## hydroxylated α-Al2O3(0001), with 15.3 bridging OH per nm², band of the bend of OH bonded to two Al (the highest in wavenumber of 3 such; one mode per cell) at the reacting site after the step O-SiMe3* + TiCl4 → O-TiCl3* + SiMe3Cl (earlier: SiMe3(NMe2) binds at O-H and loses NMe2 as HNMe2), 1.4 nm² cell
rev-vdW-DF2 results
remark: such values missed their lab check in r2SCAN+rVV10; the product may have lower forms
harmonic vibrational frequency: 935 cm-1

## amorphous SiO<sub>2</sub> surface model (OH coverage = 4.1 nm⁻²), band of the Si-O stretch of O bonded to Hf and Si (mixed with the Si-O stretch of OH bonded to Si; antisymmetric Hf-O stretch of O bonded to Hf and Si; the lower in wavenumber of 2 such; one mode per cell) at the reacting site after the step O-H* + O-HfBr3* → (O)2HfBr2* + HBr (earlier: HfBr4 binds at O-H and loses Br as HBr), 1.5 nm² cell
PBEsol results
remark: such values missed their lab check in r2SCAN+rVV10; one small patch, and a learned potential made the glass; the product may have lower forms
harmonic vibrational frequency: 965 cm-1

## amorphous InGaZnO<sub>4</sub> surface model (OH coverage = 6.9 nm⁻²), band of the Ga-O stretch of OH bonded to Ga and Mo (one mode per cell) at the reacting site before the step O-H* + O-MoO2Cl* → (O)2MoO2* + HCl (earlier: MoO2Cl2 binds at O-H and loses Cl as HCl), 1.2 nm² cell
PBEsol results
remark: such values missed their lab check in r2SCAN+rVV10; one small patch, and a learned potential made the glass
harmonic vibrational frequency: 568 cm-1

## Ge(100)-(2×1), with one SH and one H on each dimer, and every SH on the same side of the row, band of the skeletal bend at Hf bonded to three N and S (mixed with the skeletal bend at N bonded to two C and Hf; torsion of CH3 bonded to N; one mode per cell) at the reacting site after the step S-H* + Hf(NMe2)4 → S-Hf(NMe2)3* + HNMe2, 1.3 nm² cell
PBEsol results
remark: the product may have lower forms
harmonic vibrational frequency: 314 cm-1

## pristine Mo(110) slab, band of the antisymmetric C-H stretch of CH3 bonded to Al (2 modes per cell) at the reacting site after the step AlHMe2 → AlMe2* + H*, 1.1 nm² cell
r2SCAN+rVV10 results
remark: such values missed their lab check in r2SCAN+rVV10; the product may have lower forms
intensity-weighted mean harmonic frequency: 3093 cm-1
band position with Morse anharmonic correction: 2964 cm-1
harmonic wavenumber after deuteration (H → D): 2287 cm-1

## wurtzite ZnO [P6<sub>3</sub>mc], Zn<sub>i</sub>-N<sub>O</sub>, charge +1, C1 symmetry, local vibrational mode: the 2nd highest of 3 found about its light atoms
HSE06 at r2SCAN's lattice results
remark: its lab check passed, but had no case like this; may lie within the host's longitudinal optical band
harmonic frequency: 613 cm-1

## pristine Ir(111) slab, band of the skeletal bend at N bonded to two C and two Ir (mixed with the skeletal bend at Ir bonded to 9 Ir and N; antisymmetric Ir-N stretch of N bonded to two C and two Ir; the 2nd highest in wavenumber of 3 such; one mode per cell) at the reacting site after the step Ti(NMe2)4 → Ti(NMe2)3* + NMe2*, 1.0 nm² cell
PBEsol results
remark: such values missed their lab check in r2SCAN+rVV10; the product may have lower forms
harmonic vibrational frequency: 417 cm-1

## otherwise H-covered Si(110), band of the Si-H stretch of SiH bonded to three Si (2 modes per cell) beside the reacting site before the step SiH3CH3(g) → SiH3* + CH3* (at two bonded surface atoms (bare Si and bare Si)), 1.3 nm² cell
r2SCAN+rVV10 results
intensity-weighted mean harmonic frequency: 2156 cm-1
band position with Morse anharmonic correction: 2077 cm-1
harmonic wavenumber after deuteration (H → D): 1551 cm-1